DFT results

YScGe [I4/mmm]
functional: r2SCAN meta-GGA
net spin moment: 0.29 μB/atom